Computed values

Pb on Hf's site in monoclinic HfO2 (P21/c) (charge -1, spin 1/2, about C1 symmetry, nucleus: O with 3 Hf at 2.08 to 2.21 Å and 1 Pb at 2.40 Å, 2.4 Å from the atom with the most spin) was studied in HSE (remark: this charge is never the stable one), where its ¹⁷O principal hyperfine coupling constant (smallest in magnitude) equals -34.4 MHz, its ¹⁷O principal hyperfine coupling constant (middle by magnitude) equals -34.5 MHz, its principal component of A(¹⁷O) with the largest absolute value equals -60.3 MHz and its core spin-polarisation contribution to A_iso(¹⁷O) equals 6.53 MHz.
Within HSE, Pb on Zr's site in monoclinic ZrO2 (P21/c) (charge +1, spin 1/2, about C1 symmetry, nucleus: O with 3 Zr at 2.12 to 2.17 Å and 1 O at 2.31 Å, 2.31 Å from the atom with the most spin) is found to have a ¹⁷O principal hyperfine coupling constant (smallest in magnitude) of 7.29 MHz, a ¹⁷O principal hyperfine coupling constant (middle by magnitude) of 8.33 MHz, a principal component of A(¹⁷O) with the largest absolute value of -181 MHz and a core spin-polarisation contribution to A_iso(¹⁷O) of 54.0 MHz.
Within HSE, La on Al's site next to Y on Al's site in alpha-Al2O3 (R-3c) (charge +2, spin 1, about C1 symmetry, nucleus: O with 2 Al at 1.88 to 1.95 Å, 1 O at 2.14 Å, 1 La at 2.22 Å and 1 Y at 2.26 Å, 6.04 Å from the atom with the most spin) is found to have a ¹⁷O principal hyperfine coupling constant (smallest in magnitude) of -4.14 MHz, a ¹⁷O principal hyperfine coupling constant (middle by magnitude) of -4.83 MHz, a principal component of A(¹⁷O) with the largest absolute value of -104 MHz and a core spin-polarisation contribution to A_iso(¹⁷O) of 28.1 MHz.